{"compound": "Na2CaPbCl6 (sodium calcium lead chloride)", "space_group": "R3", "method": "r²SCAN", "cell volume per atom [A^3/atom]": 27.4}
{"compound": "intermetallic Mo3Cu2", "space_group": "I4/mmm", "method": "GGA-PBEsol", "cell volume per atom [A^3/atom]": 13.9}